First-principles data

Compound; Symmetry; System; Theory; Remark; Result
cesium rubidium telluride (CsRbTe); P4/nmm, tetragonal; point defect Sb_{Te}, 1 out of 8; TM; doubtful: differences from other cells or methods may come from unequal k-meshes, smearings or other settings; maximum local spin moment 0.286 Bohr magnetons
ScGe₂TaO₈; I4̄m2, tetragonal; point defect Hᵢ⁰, supercell of 24 atoms; B1WC; doubtful: differences from other cells or methods may come from unequal k-meshes, smearings or other settings; maximum local spin moment 0.691 Bohr magnetons
HNiOF; R3m, rhombohedral; point defect Pd_{Ni}, 1 out of 7; HSE06; -; maximum local spin moment 1.747 Bohr magnetons
ruthenium lead oxide (RuPb₃O₆); Cmc2₁, orthorhombic; -; r2SCAN+rVV10; -; maximum local spin moment 0.873 Bohr magnetons
cobalt gold nitride (Co₃AuN); Pm3̄m, cubic; -; HSE06; doubtful: the cells may be in different spin or electronic states, so their differences needn't come from the stated change; maximum local spin moment 1.849 Bohr magnetons
Ni2P2O7; C2/m; (110) surface, 5.0 Å film; HSE06; not the ground state; maximum local spin moment 1.756 Bohr magnetons
La-Fe compound LaFe; R3̄m, rhombohedral; (112̄0) face, film 7.9 angstroms in thickness; HSE06; doubtful: the result may owe much to the strain of another method's geometry; maximum local spin moment 2.515 Bohr magnetons
nickel vanadium oxide (NiV₂O₆); Amm2, orthorhombic; -; LDA; -; maximum local spin moment 1.520 Bohr magnetons
Ba3Rh2BiO9; P-3m1; -; LDA; doubtful; maximum local spin moment 0.036 Bohr magnetons
magnesium nickel oxide (Mg₂NiO₃); P3̄m1, trigonal; -; LDA; -; maximum local spin moment 1.502 Bohr magnetons
cesium calcium manganese chloride (CsCaMnCl₆); C2, monoclinic; (100) face, film 3.5 angstroms in thickness; PBEsol+SOC; -; "maximum local spin moment 3.574 Bohr magnetons; magnitude of the largest atomic orbital magnetic moment 0.006 Bohr magnetons"
vanadium manganese telluride (VMn₃Te₈); -; 2D form; r2SCAN+rVV10; -; maximum local spin moment 3.640 Bohr magnetons
MnCN2; R-3m; -; r2SCAN+rVV10; -; maximum local spin moment 4.326 Bohr magnetons
iridium nickel oxide (IrNiO₄); I4₁md, tetragonal; (110) face, film 4.4 angstroms in thickness; PBEsol; doubtful; maximum local spin moment 0.278 Bohr magnetons
potassium gadolinium telluride (KGdTe₂); R3̄m, rhombohedral; point defect Va_{K}⁰, supercell of 28 atoms; HSE06; -; maximum local spin moment 6.887 Bohr magnetons
rubidium sodium iridium fluoride (RbNaIrF₆); P312, trigonal; -; PBEsol; -; maximum local spin moment 0.558 Bohr magnetons